First-principles data

an isolated pair of neutral Kr and Pb atoms, lowest electronic state found, head-on collision, by centre-of-mass energy | scalar-relativistic MP2 (remark: not checked against measurements) | distance of closest approach (at 300 eV): 0.977 Å | distance of closest approach (at 1000 eV): 0.723 Å | distance of closest approach (at 3000 eV): 0.524 Å
Sb substituting for Si at the coincidence interface of B20 CoSi(001) with Ta-terminated WC-type TaN(0001), one solute atom per 1.54 nm², matched at 8:21 surface cells, rotated by 0°, TaN strained by -0.5% and -1.5% | RPBE (remark: the same calculation in r2SCAN missed its lab check; an idealized interface, with no sites tried inside the TaN; the interface was relaxed in a higher electronic state; the host has moments that may be an artifact; the conductor would break within itself first) | Rice-Wang change in the work of separation per solute atom (negative if embrittling) (solute on the TaN fracture surface): -1.51 eV
h-BN (P63/mmc), interstitial As | HSE06 (remark: a lower state may be missing; a charge may not be stable; the host's gap may be too narrow; this method missed its lab check) | transition level above valence band (+3/+2): 0.17 eV | transition level below conduction band (+3/+2): 5.35 eV
monoclinic hafnia, Ca$_{Hf}$, net spin 0 μB at charge 0 and 1 μB at charge -1, in a metastable form at charge -1 | HSE06 (remark: one charge is never the lowest (negative U)) | mass-weighted displacement ΔQ between the charge states (0/-1): 7.29 amu^½ Å | largest displacement of an atom between the charge states (0/-1): 1.20 Å
c-indium(III) oxide, V$_{In}$, charge -2, spin 1/2, on the In site with 6 O at a mean 2.19 Å, about C1 symmetry, nucleus: In with 6 O at 2.07 to 2.28 Å, 2.28 Å from the atom with the most spin | r2SCAN on HSE06 geometries (remark: this charge is never the stable one; the isotropic part lacks core polarization) | isotropic ¹¹⁵In hyperfine coupling a: -120 MHz | axial ¹¹⁵In hyperfine coupling b (A∥ = a + 2b): -1.53 MHz
interstitial O in amorphous Ga2O3, mean over sites | r2SCAN (remark: a learned potential made the glass; not checked against measurements, and a related check on crystals missed; the RPA puts such levels lower in energy) | transition level below conduction band (0/-2): 1.42 eV
melt-quenched amorphous InGaZnO$_4$ (quench rate 270 K/ps), Ga atom (bonded to 4 O; 3.49 Å from the defect) at interstitial H (charge -1; as H on metal; nearest metals Zn at 1.7 Å, In at 1.8 Å, Zn at 2.9 Å, Ga at 3.2 Å and In at 3.4 Å) | HSE06 on r2SCAN geometries (remark: such values missed their lab check; a learned potential made the glass; usually not the lowest form at this charge; includes a lasting rearrangement of the glass; the sign means little, as η is near 1) | quadrupole coupling C_Q of ⁷¹Ga: 10.9 MHz
zinc-blende GeSi (F-43m), Zn on Si's site, in the growth that favours it most, with chemical potentials relative to the elements of 0 eV for Zn and 0 eV for Si | r2SCAN with HSE06 band edges (remark: not checked against measurements) | formation energy with Fermi level at valence band top (charge 0): 1.60 eV | formation energy with Fermi level at valence band top (charge -1): 1.83 eV | formation energy with Fermi level at valence band top (charge -2): 2.30 eV | formation energy with Fermi level in mid gap: 1.21 eV
SiO$_2$(101) (α-cristobalite, 4.9 single silanols/nm²), band of the Hf-N stretch of NH2 bonded to Hf and N (mixed with the skeletal bend at NH bonded to Hf and N; one mode per cell) at the reacting site after the step O-HfCl3* + N2H4 → O-HfCl2(NHNH2)* + HCl (earlier: HfCl4 binds at O-H and loses Cl as HCl), 1.6 nm² cell | rev-vdW-DF2 (remark: not checked against measurements; the product may have lower forms; less sure, as it couples to atoms that were held) | infrared intensity (per cell, field normal to the surface): 12 km/mol
monoclinic HfO$_2$, space group P21/c, doped with aluminum (6.25% of cation sites) and containing 1.56% compensating oxygen vacancies, clamped to the polar phase's (001) plane at +1% biaxial strain, in its own lowest orientation, one quasi-random Hf30Al2O63 cell | r2SCAN (remark: not checked against measurements) | energy relative to the polar Pca21 film: -59.1 meV per formula unit
ZnF2(110), reaction ZnBr2* → Zn vacancy + ZnBr2(g) at a top Zn atom (originally bonded to 5 F), 1.65 nm² cell | r2SCAN+rVV10 (remark: not checked against measurements) | desorption energy of the etch product: 3.15 eV
β-Si$_3$N$_4$(10$\bar{1}$0) (clean surface), etch step Br2(g) → Br (on 1 N) + Br (on 1 Si), with the surface's N-Si parted (Br2 breaking its Br-Br bond), 1.32 nm² cell | RPBE//r2SCAN+rVV10 (remark: not checked against measurements) | reaction energy (from the separated reactants to the product): -2.47 eV
Cu (Fm-3m), cleavage through a sheet of Au on Cu sites in the (111) plane, 4.52 Au per nm² or 1 per 4 primitive cells of the plane, neutral cell, cut between atomic planes 2.06 Å apart | RPBE on rescaled r2SCAN geometries (remark: not checked against measurements) | change in the rigid work of separation per Au atom (from the pure crystal's): -0.45 eV | peak traction (in rigid separation, estimated at r2SCAN's peak opening): 15.5 GPa | relative change in the peak traction (from the pure crystal's, estimated at r2SCAN's peak opening): -10.5 %
bare ruthenium(0001), reaction [C3H7O]* + Hf(NMe2)4 → NMe2* + [C3H7O]Hf(NMe2)3 (Hf(NMe2)4 = tetrakis(dimethylamido)hafnium) at a full inhibitor layer of isopropanol (bound by iPrOH → C3H7O* + ½ H2; 3.8 per nm²), less one molecule per cell,, 1.57 nm² cell, gas at 10 Pa | transition-state theory on optB88-vdW//r2SCAN+rVV10 (remark: not checked against measurements; from a constrained structure, not a true saddle; the top may be a constrained point on the way into the layer; with estimated vibrations) | log10 of the net rate per site in s⁻¹, ignoring competing reactions (150 °C): -3.3 | log10 of the net rate per site in s⁻¹, ignoring competing reactions (250 °C): -3.9 | log10 of the net rate per site in s⁻¹, ignoring competing reactions (350 °C): -4.3
pristine (001) facet of C54-type TiSi$_2$, C atom (bonded to 3 H and Al) of intact adsorbed AlMe2Cl, coverage 0.64 per nm² | r2SCAN+rVV10 (remark: the thin slab distorts; the surface is metastable, as it has a lower form; at best metastable, as a reacted form is lower) | bond length C-H: 1.09 Å | bond length C-Al: 1.96 Å | height above the adsorbate-free surface's top heavy atom: 3.6 Å
cubic yttria, Ru$_{i}$ | r2SCAN (remark: the spin is unsure; a lower state may be missing) | unpaired electrons (charge -2): 0.0 | local moment on the Ru atom (charge +5, in its PAW sphere): 1.93 μB | local moment on the Ru atom (charge +4, in its PAW sphere): 1.41 μB | local moment on the Ru atom (charge +3, in its PAW sphere): 0.83 μB | local moment on the Ru atom (charge +1, in its PAW sphere): 0.84 μB | local moment on the Ru atom (charge 0, in its PAW sphere): 1.76 μB
entrance-channel complex of the gas-phase NbCl$_5$ + N$_2$H$_4$ → Nb(NH$_2$NH)Cl$_4$ + HCl protolysis, singlet | ωB97X-D3(BJ) | H-Cl distance (bond that the reaction forms): 2.59 Å | H-Cl Mayer bond order (bond that the reaction forms): 0.03
Rb + Hg system (two neutral atoms in free space), lowest electronic state found, relative to the separate atoms | scalar-relativistic r2SCAN (remark: not checked against measurements) | interaction energy (2.4 Å apart): 2.179 eV | interaction energy (2.6 Å apart): 1.164 eV | interaction energy (2.8 Å apart): 0.577 eV | interaction energy (3 Å apart): 0.241 eV | interaction energy (3.25 Å apart): 0.025 eV | interaction energy (3.5 Å apart): -0.069 eV
amorphous TiO$_2$ with 4.1 OH per 100 Å² of surface, reaction O-[C3H9Si]* + Ti(NMe2)4 → O-Ti(NMe2)3* + [C3H9Si]NMe2 (Ti(NMe2)4 = tetrakis(dimethylamido)titanium) at a full inhibitor layer of (dimethylamino)trimethylsilane (bound by SiMe3(NMe2) + H* → SiC3H9* + C2H7N; 3.4 per nm²), less one molecule per cell,, 1.46 nm² cell | r2SCAN+rVV10 (remark: one patch of a glass that a learned potential made) | reacting Si-N distance at the transition state: 2.06 Å | reacting Ti-O distance at the transition state: 2.15 Å | reacting Si-O distance at the transition state: 1.90 Å | reacting Ti-N distance at the transition state: 2.17 Å
amorphous In-Ga-Zn-O (In:Ga:Zn = 3:2:1), O atom (bonded to 1 In, 1 Ga and 1 Zn; to 1 In and 2 Ga without the defect; 3.13 Å from the defect) at an O vacancy (charge +2; the missing O was bonded to 3 In and 1 Ga; nearest metals Ga at 2.1 Å, In at 2.3 Å, In at 2.4 Å, In at 2.8 Å and Zn at 2.9 Å) | r2SCAN (remark: such values missed their lab check; a learned potential made the glass; includes a lasting rearrangement of the glass) | quadrupole coupling C_Q of ¹⁷O: 4.85 MHz | field-gradient asymmetry η: 0.52
the gas-phase dissociative electron attachment e⁻ + SnCl3(NSi2H6) → SnCl3 + NSi2H6⁻ | B2GP-PLYP-D3(BJ)//ωB97X-D3(BJ) (remark: not checked against measurements) | thermochemical threshold energy at 0 K: 0.51 eV
clean Si(001)-(2×1) surface, band of the bend of SiH bonded to two Cl and Ge (the higher in wavenumber of 2 such; one mode per cell) at the reacting site after the step SiH2Cl2(g) → SiHCl2* + H* (at the two atoms of one dimer (bare Si and bare Ge)), 2.4 nm² cell | PBEsol (remark: the product may have lower forms) | harmonic wavenumber: 737 cm-1
alpha-aluminum oxide, C$_{Al}$–H$_{i}$ complex, charge 0, atom: O with 1 C at 1.45 Å and 3 Al at 1.92 to 2.23 Å, 1.4 Å from the defect | HSE06 ΔSCF on r2SCAN geometries (remark: such values missed their lab check) | core-level O 1s binding-energy shift (relative to the perfect crystal): 1.35 eV
the reaction MoOCl4* → MoCl4* + O* on Mo(110) precovered with 7.1 CH3 per nm², 1.12 nm² cell | harmonic transition-state theory on r2SCAN+rVV10//rev-vdW-DF2 (remark: the same calculation in rev-vdW-DF2 missed its lab check on clean surfaces' barriers; the layer rearranges into a higher form than its reference, and a lower one may exist; the barrier may be too high, as the path starts above the reactants' lowest state; may be too fast, as any rise to the separated fragments isn't counted) | log10 of the forward rate constant in s⁻¹ (200 °C): 3.8 | log10 of the forward rate constant in s⁻¹ (300 °C): 5.3 | log10 of the forward rate constant in s⁻¹ (400 °C): 6.4